Calculated properties

At the r²SCAN level, CuZnHgBS4 [I-4] shows a theoretical energy band gap of 0.96 eV. At the mTASK level, GdOH [R-3m] (-1.5% biaxial strain in the (0001) plane) shows a theoretical energy band gap of 4.41 eV. According to GGA-PBEsol, Cd2Hg2ZnSe5 [I-4m2] (+2% uniaxial strain along [001], other dimensions held) has a theoretical energy band gap of 0.00 eV. At the vdW-DF2 level, InGaCl$_{6}$ [C2] shows a theoretical energy band gap of 2.72 eV. At the rSCAN level, LiMnAs [P4/nmm] shows a theoretical energy band gap of 0.55 eV. According to HSE, Hg$_{2}$Mg$_{5}$S$_{4}$Se$_{3}$ [R3m] (+3% biaxial strain in the (11-20) plane) has a theoretical energy band gap of 0.99 eV. According to DFT-LDA, MgVO$_{3}$ [Cmcm] (+0.8% biaxial strain in the (100) plane) has a theoretical energy band gap of 0.52 eV. At the HISS level, Ba$_{2}$SnBi$_{5}$ [I4mm] (on the lattice of Ba2AlBi5) shows a theoretical energy band gap of 0.00 eV. At the rSCAN level, FePtPdNi5 [P4/mmm] shows a theoretical energy band gap of 0.00 eV. According to M06-SX, RbAsS3 [Immm] has a theoretical energy band gap of 2.87 eV. At the HSE level, Ti$_{2}$WCo$_{6}$Ni$_{3}$ [R3m] shows a theoretical energy band gap of 0.00 eV. At the HSE06+D3 level, InGaAlTe3 [Cm] (+2.4% biaxial strain in the (001) plane) shows a theoretical energy band gap of 1.81 eV.